Simulation summary

## Ca₂MnI₆ in P3̄1m, No. 162, under 1 GPa pressure
GW (G0W0@r²SCAN) results
computed E_gap: 4.68 eV

## MgLa₂Te₄ in R3̄m, No. 166
DD-r²SCANH results
computed E_gap: 2.14 eV

## YScCu₂O₄ in P3̄m1, No. 164
PBEsol+U results
computed E_gap: 2.72 eV

## B₆P₅As in Cm, No. 8, +2.25% shear, axes [001] and [010]
HSE06 hybrid DFT results
computed E_gap: 1.69 eV

## Mn₃N in P6̄m2, No. 187
HSE06 hybrid DFT results
computed E_gap: 0.00 eV

## C₇BrF₄N in Pna2₁, No. 33
HSE06+D3 results
computed E_gap: 4.44 eV

## KAlTe₂ in P4₂/m, No. 84, -1.5% isotropic strain within the (001) plane
HSE06 hybrid DFT results
computed E_gap: 2.67 eV

## Sc₄C₃ in I4̄3d, No. 220, -1.6% isotropic strain within the (110) plane
r²SCANh results
computed E_gap: 0.96 eV